Calculated properties

amorphous SiO2 film surface with an areal OH density of 4.1/nm², reaction [C4H10O3P]* + Ru(dmbd)(CO)3 → [C4H10O3P]Ru(dmbd)(CO)2* + CO (Ru(dmbd)(CO)3 = tricarbonyl(2,3-dimethylbutadiene)ruthenium) at a full inhibitor layer of butylphosphonic acid (bound by BuPO3H2 + OH* → PC4H10O3* + H2O; 3.4 per nm²), 1.45 nm² cell, gas at 10 Pa; transition-state theory on ωB97M-V//r2SCAN+rVV10 (remark: not checked against measurements; one patch of a glass that a learned potential made; the slab has a lower form; with estimated vibrations); Ea for desorption of the gaseous product (Arrhenius, 250 °C) 0.22 eV; base-10 logarithm of the product desorption rate constant in s⁻¹ at 250 °C 11.0